DFT results

Formula  Symmetry  Method  Result
orthorhombic YCoGe3  Cmmm, No. 65  r²SCAN  4p orbital population per Ge atom (occupied states) 2.8; occupied Ge 4p band centre relative to E_F -3.48 eV
monoclinic Rh4Ge3Si  Pm, No. 6  r²SCAN  3p orbital population per Si atom (occupied states) 2.6; occupied Si 3p band centre relative to E_F -3.94 eV
KNaNbOF5  P4/nmm  r²SCAN  3p orbital population per K atom (occupied states) 6.0; K 3p-band center vs. VBM (occupied states) -9.85 eV; 4d orbital population per Nb atom (occupied states) 2.4; Nb 4d-band center vs. VBM (occupied states) -2.77 eV; 2p orbital population per O atom (occupied states) 4.6; O 2p-band center vs. VBM (occupied states) -0.25 eV
orthorhombic MnGaSn2S5  Cmc2_1, No. 36  r2SCAN+rVV10  3d orbital population per Mn atom (occupied states) 5.3; occupied Mn 3d band centre relative to E_F -3.53 eV; 4s orbital population per Ga atom (occupied states) 1.0; occupied Ga 4s band centre relative to E_F -8.75 eV; 4p orbital population per Ga atom (occupied states) 1.7; 5s orbital population per Sn atom (occupied states) 1.8